Computed values

Q: What does r²SCAN ΔSCF on r²SCAN+rVV10 geometries give for a Br atom (bonded to H, and to Zr of the surface) of intact adsorbed HBr on hydroxylated monoclinic ZrO2(-111), with 4.5 bridging OH per nm² (coverage 0.75 per nm²) (remark: not checked against measurements; at best metastable, as a reacted form is lower)?
A: The core-level Br 3d5/2 binding-energy shift (relative to Br bonded to H in gaseous HBr) is -0.97 eV, the initial-state part of the Br 3d5/2 shift (relative to Br bonded to H in gaseous HBr) is 0.62 eV and the final-state (screening) part of the Br 3d5/2 shift (relative to Br bonded to H in gaseous HBr) is -1.59 eV.

Q: What does HSE06 ΔSCF on r²SCAN+rVV10 geometries give for a Br atom (bonded to Al of the surface; accepting an H bond from O) of reacted HBr (split into Br (on Al) and H (on O)) on hydroxylated α-Al2O3(1-102) (4.1 terminal OH/nm², 4.1 bridging OH/nm²) (coverage = 0.82/nm2) (remark: not checked against measurements; other products may be lower)?
A: The core-level Br 3d5/2 binding-energy shift (relative to Br bonded to H in gaseous HBr) is -3.66 eV.

Task: estimate the PBEsol ΔSCF on r²SCAN+rVV10 geometries result for a Br atom (bonded to Hf of the surface) of reacted HBr (split into Br (on Hf) and H (on O)) on fluorinated monoclinic HfO2(001), with 7.6 bridging F per nm² (coverage 0.95 per nm²) (remark: not checked against measurements; one of several forms of this termination; the surface is metastable, as it has a lower form; other products may be lower).
Answer: core-level Br 3d5/2 binding-energy shift (relative to Br bonded to H in gaseous HBr) -3.40 eV

Task: estimate the RPBE ΔSCF on r²SCAN+rVV10 geometries result for a Br atom (bonded to Ti of the surface) of adsorbed atomic Br on clean (100) surface of TiN (coverage = 0.86/nm2) (remark: not checked against measurements).
Answer: core-level Br 3d5/2 binding-energy shift (relative to Br bonded to H in gaseous HBr, after adding the adsorbate-free surface's work function) -6.20 eV

Task: estimate the HSE06 ΔSCF on r²SCAN+rVV10 geometries result for a Br atom (bonded to Si of the surface; one of 2 alike) of reacted Br2 (split into 2 × Br (on Si)) on Si(111) with a full monolayer of H, one bound to each top Si atom (coverage = 0.87/nm2) (remark: not checked against measurements; other products may be lower).
Answer: core-level Br 3d5/2 binding-energy shift (relative to Br bonded to Br in gaseous Br2) -3.51 eV